When LaPd7Bi2 (I4/mmm) is calculated with r²SCAN, the EFG V_zz (La) is -4.65 ×10²¹ V/m², the electric field gradient asymmetry η at the lanthanum nucleus is 0.00, the abs(C_Q) for La is 23.2 MHz, the position of the highest-frequency peak in the lanthanum NQR spectrum is 4.96 MHz, the EFG V_zz (Bi) is -16.6 ×10²¹ V/m² and the electric field gradient asymmetry η at the bismuth nucleus is 0.00. We ran r²SCAN on TiVAl2 (P4/mmm) and found that its EFG V_zz (Ti) is 3.32 ×10²¹ V/m², its electric field gradient asymmetry η at the titanium nucleus is 0.00, its abs(C_Q) for Ti is 19.8 MHz, its position of the highest-frequency peak in the titanium NQR spectrum is 4.24 MHz, its EFG V_zz (V) is 1.04 ×10²¹ V/m² and its electric field gradient asymmetry η at the vanadium nucleus is 0.00. When AgSO4·H2O (P-1) is calculated with r²SCAN, the EFG V_zz (S) is -1.74 ×10²¹ V/m², the electric field gradient asymmetry η at the sulfur nucleus is 0.66, the abs(C_Q) for S is 2.93 MHz and the position of the highest-frequency peak in the sulfur NQR spectrum is 1.57 MHz. We ran r²SCAN on Ho2AlSi2 (Immm) and found that its EFG V_zz (Al) is -1.73 ×10²¹ V/m², its electric field gradient asymmetry η at the aluminum nucleus is 0.36, its abs(C_Q) for Al is 6.14 MHz, its position of the highest-frequency peak in the aluminum NQR spectrum is 1.80 MHz, its EFG V_zz (Si) is 3.32 ×10²¹ V/m² and its electric field gradient asymmetry η at the silicon nucleus is 0.82. We ran r²SCAN on YGeS (P4/nmm) and found that its EFG V_zz (Y) is 2.51 ×10²¹ V/m², its electric field gradient asymmetry η at the yttrium nucleus is 0.00, its EFG V_zz (Ge) is -13.8 ×10²¹ V/m², its electric field gradient asymmetry η at the germanium nucleus is 0.00, its abs(C_Q) for Ge is 65.3 MHz and its position of the highest-frequency peak in the germanium NQR spectrum is 10.9 MHz. We ran r²SCAN on LaSnSi (Cmcm) and found that its EFG V_zz (La) is -2.36 ×10²¹ V/m², its electric field gradient asymmetry η at the lanthanum nucleus is 0.28, its abs(C_Q) for La is 11.8 MHz, its position of the highest-frequency peak in the lanthanum NQR spectrum is 2.50 MHz, its EFG V_zz (Sn) is -20.6 ×10²¹ V/m² and its electric field gradient asymmetry η at the tin nucleus is 0.51. We ran r²SCAN on Ca2NiSn2 (C2/m) and found that its EFG V_zz (Ni) is 2.01 ×10²¹ V/m², its electric field gradient asymmetry η at the nickel nucleus is 0.24, its abs(C_Q) for Ni is 7.87 MHz and its position of the highest-frequency peak in the nickel NQR spectrum is 3.98 MHz. When TiIr3Ga2 (P4/mmm) is calculated with r²SCAN, the EFG V_zz (Ti) is -0.24 ×10²¹ V/m², the electric field gradient asymmetry η at the titanium nucleus is 0.00, the abs(C_Q) for Ti is 1.45 MHz, the position of the highest-frequency peak in the titanium NQR spectrum is 0.311 MHz, the EFG V_zz (Ga) is -1.66 ×10²¹ V/m² and the electric field gradient asymmetry η at the gallium nucleus is 0.00. We ran r²SCAN on TbCo2Ge2 (I4/mmm) and found that its EFG V_zz (Co) is 2.28 ×10²¹ V/m², its electric field gradient asymmetry η at the cobalt nucleus is 0.93, its abs(C_Q) for Co is 23.2 MHz, its position of the highest-frequency peak in the cobalt NQR spectrum is 4.50 MHz, its EFG V_zz (Ge) is 8.12 ×10²¹ V/m² and its electric field gradient asymmetry η at the germanium nucleus is 0.07. When YCu2Si2 (P4/nmm) is calculated with r²SCAN, the EFG V_zz (Y) is 3.31 ×10²¹ V/m² and the electric field gradient asymmetry η at the yttrium nucleus is 0.00. We ran r2SCAN+rVV10 on Rb3K2InI6 (C2/m) and found that its EFG V_zz (K) is 0.22 ×10²¹ V/m², its electric field gradient asymmetry η at the potassium nucleus is 0.14, its abs(C_Q) for K is 0.326 MHz, its position of the highest-frequency peak in the potassium NQR spectrum is 0.164 MHz, its EFG V_zz (In) is 0.42 ×10²¹ V/m² and its electric field gradient asymmetry η at the indium nucleus is 0.10. We ran r²SCAN on CaZnGe (P6_3/mmc) and found that its EFG V_zz (Ca) is -0.02 ×10²¹ V/m², its EFG V_zz (Zn) is 11.1 ×10²¹ V/m², its electric field gradient asymmetry η at the zinc nucleus is 0.00, its abs(C_Q) for Zn is 32.7 MHz, its position of the highest-frequency peak in the zinc NQR spectrum is 9.82 MHz and its EFG V_zz (Ge) is -0.95 ×10²¹ V/m². When YPd4ZnAl2 (R-3m) is calculated with r²SCAN, the EFG V_zz (Al) is 2.11 ×10²¹ V/m², the electric field gradient asymmetry η at the aluminum nucleus is 0.00, the abs(C_Q) for Al is 7.49 MHz and the position of the highest-frequency peak in the aluminum NQR spectrum is 2.25 MHz. When LiGaZrCl6 (P-31c) is calculated with r2SCAN+rVV10, the EFG V_zz (Li) is -0.008 ×10²¹ V/m², the electric field gradient asymmetry η at the lithium nucleus is 0.00, the abs(C_Q) for Li is 0.0077 MHz, the position of the highest-frequency peak in the lithium NQR spectrum is 0.0038 MHz, the EFG V_zz (Ga) is -0.27 ×10²¹ V/m² and the electric field gradient asymmetry η at the gallium nucleus is 0.00. When Ca4SbTe2I (I4/mmm) is calculated with r2SCAN+rVV10, the EFG V_zz (I) is 1.16 ×10²¹ V/m², the electric field gradient asymmetry η at the iodine nucleus is 0.00, the abs(C_Q) for I is 19.3 MHz and the position of the highest-frequency peak in the iodine NQR spectrum is 5.78 MHz. We ran r2SCAN+rVV10 on C12H11IN2S (Cc) and found that its EFG V_zz (S) is 19.5 ×10²¹ V/m², its electric field gradient asymmetry η at the sulfur nucleus is 0.81, its abs(C_Q) for S is 32.7 MHz, its position of the highest-frequency peak in the sulfur NQR spectrum is 18.1 MHz, its EFG V_zz (I) is -4.64 ×10²¹ V/m² and its electric field gradient asymmetry η at the iodine nucleus is 0.82. We ran r2SCAN+U on Sr4Nb3VO12 (Im-3m) and found that its EFG V_zz (Sr) is -1.70 ×10²¹ V/m², its electric field gradient asymmetry η at the strontium nucleus is 0.00, its abs(C_Q) for Sr is 12.5 MHz, its position of the highest-frequency peak in the strontium NQR spectrum is 2.09 MHz, its EFG V_zz (Nb) is -6.85 ×10²¹ V/m² and its electric field gradient asymmetry η at the niobium nucleus is 0.00. When Cr2Ta2O11 (R-3m) is calculated with r2SCAN+rVV10, the EFG V_zz (Cr) is -1.33 ×10²¹ V/m², the electric field gradient asymmetry η at the chromium nucleus is 0.00, the abs(C_Q) for Cr is 4.83 MHz, the position of the highest-frequency peak in the chromium NQR spectrum is 2.42 MHz, the EFG V_zz (Ta) is 3.64 ×10²¹ V/m² and the electric field gradient asymmetry η at the tantalum nucleus is 0.00. We ran r²SCAN on Sr2Ca2Pd15 (R-3m) and found that its EFG V_zz (Sr) is 6.97 ×10²¹ V/m², its electric field gradient asymmetry η at the strontium nucleus is 0.00, its abs(C_Q) for Sr is 51.4 MHz, its position of the highest-frequency peak in the strontium NQR spectrum is 8.57 MHz, its EFG V_zz (Ca) is 6.00 ×10²¹ V/m² and its electric field gradient asymmetry η at the calcium nucleus is 0.00. We ran r²SCAN on Th6TcPb2 (P-62m) and found that its EFG V_zz (Tc) is 6.03 ×10²¹ V/m², its electric field gradient asymmetry η at the technetium nucleus is 0.00, its abs(C_Q) for Tc is 18.8 MHz, its position of the highest-frequency peak in the technetium NQR spectrum is 3.14 MHz, its EFG V_zz (Pb) is 16.1 ×10²¹ V/m² and its electric field gradient asymmetry η at the lead nucleus is 0.00. When CrTaS4 (P2/m) is calculated with r2SCAN+rVV10, the EFG V_zz (Cr) is 2.52 ×10²¹ V/m², the electric field gradient asymmetry η at the chromium nucleus is 0.68, the abs(C_Q) for Cr is 9.13 MHz, the position of the highest-frequency peak in the chromium NQR spectrum is 4.91 MHz, the EFG V_zz (Ta) is -13.6 ×10²¹ V/m² and the electric field gradient asymmetry η at the tantalum nucleus is 0.88. We ran r2SCAN+rVV10 on C18H34MgN4O14 (P-1) and found that its EFG V_zz (Mg) is -0.84 ×10²¹ V/m², its electric field gradient asymmetry η at the magnesium nucleus is 0.83, its abs(C_Q) for Mg is 4.02 MHz and its position of the highest-frequency peak in the magnesium NQR spectrum is 1.09 MHz. When TiNb4Zn (P4/mmm) is calculated with r²SCAN, the EFG V_zz (Ti) is 0.40 ×10²¹ V/m², the electric field gradient asymmetry η at the titanium nucleus is 0.00, the abs(C_Q) for Ti is 2.40 MHz, the position of the highest-frequency peak in the titanium NQR spectrum is 0.513 MHz, the EFG V_zz (Zn) is -1.65 ×10²¹ V/m² and the electric field gradient asymmetry η at the zinc nucleus is 0.00. When C4H8AgBF4S2 (P-1) is calculated with r2SCAN+rVV10, the EFG V_zz (Ag) is -17.5 ×10²¹ V/m², the electric field gradient asymmetry η at the silver nucleus is 0.16, the EFG V_zz (B) is -0.23 ×10²¹ V/m², the electric field gradient asymmetry η at the boron nucleus is 0.65, the abs(C_Q) for B is 0.229 MHz and the position of the highest-frequency peak in the boron NQR spectrum is 0.122 MHz. When MnP3O9 (P2_12_12_1) is calculated with r2SCAN+U, the EFG V_zz (Mn) is -5.39 ×10²¹ V/m², the electric field gradient asymmetry η at the manganese nucleus is 0.29, the abs(C_Q) for Mn is 43.0 MHz and the position of the highest-frequency peak in the manganese NQR spectrum is 12.7 MHz. We ran r²SCAN on MgAgSn (I4/mmm) and found that its EFG V_zz (Sn) is -4.33 ×10²¹ V/m² and its electric field gradient asymmetry η at the tin nucleus is 0.00. We ran r2SCAN+rVV10 on BaUZrS6 (P-31c) and found that its EFG V_zz (Ba) is -0.42 ×10²¹ V/m², its electric field gradient asymmetry η at the barium nucleus is 0.00, its abs(C_Q) for Ba is 2.38 MHz, its position of the highest-frequency peak in the barium NQR spectrum is 1.19 MHz, its EFG V_zz (U) is -10.4 ×10²¹ V/m² and its electric field gradient asymmetry η at the uranium nucleus is 0.00. When Ti3Bi (Cmcm) is calculated with r²SCAN, the EFG V_zz (Bi) is 5.89 ×10²¹ V/m², the electric field gradient asymmetry η at the bismuth nucleus is 0.32, the abs(C_Q) for Bi is 60.1 MHz and the position of the highest-frequency peak in the bismuth NQR spectrum is 9.93 MHz. When ZnCr4Se8 (F-43m) is calculated with r²SCAN, the EFG V_zz (Zn) is 0.00 ×10²¹ V/m², the EFG V_zz (Cr) is 0.67 ×10²¹ V/m², the electric field gradient asymmetry η at the chromium nucleus is 0.00, the abs(C_Q) for Cr is 2.43 MHz and the position of the highest-frequency peak in the chromium NQR spectrum is 1.22 MHz. When MgSnTeO6 (P-31c) is calculated with r²SCAN, the EFG V_zz (Te) is 3.91 ×10²¹ V/m², the electric field gradient asymmetry η at the tellurium nucleus is 0.00, the EFG V_zz (O) is -11.1 ×10²¹ V/m², the electric field gradient asymmetry η at the oxygen nucleus is 0.82, the abs(C_Q) for O is 6.87 MHz and the position of the highest-frequency peak in the oxygen NQR spectrum is 1.87 MHz. When In2CrSbO8 (Cmmm) is calculated with r2SCAN+U, the EFG V_zz (In) is 1.30 ×10²¹ V/m², the electric field gradient asymmetry η at the indium nucleus is 0.23, the abs(C_Q) for In is 24.3 MHz, the position of the highest-frequency peak in the indium NQR spectrum is 4.03 MHz, the EFG V_zz (Cr) is 1.48 ×10²¹ V/m² and the electric field gradient asymmetry η at the chromium nucleus is 0.12. We ran r²SCAN on Zr2IrGe (P2_1/m) and found that its EFG V_zz (Ge) is -3.51 ×10²¹ V/m², its electric field gradient asymmetry η at the germanium nucleus is 0.78, its abs(C_Q) for Ge is 16.6 MHz and its position of the highest-frequency peak in the germanium NQR spectrum is 2.63 MHz.